Calculations on In2Au3Sb5 [R3m] with PBEsol yield a volume of 30.7 Å³ per atom.
With PBEsol, we obtain for PtGeSTe [C2/m] a lowest optical phonon at the zone centre (negative if imaginary) of 39.01 cm⁻¹.